{"formula": "MgPt3", "sg": "Pm-3m", "case": "(111) surface, 6.8 Å film", "xc": "HSE", "remark": "doubtful: it includes the strain energy of another functional's geometry", "surface energy [J/m²]": 1.7}
{"formula": "ordered In0.25Al0.75Sb(11-20) slab", "sg": "R3m, #160", "case": "film thickness 11.1 Å", "xc": "r²SCAN", "surface energy [J/m²]": 0.6}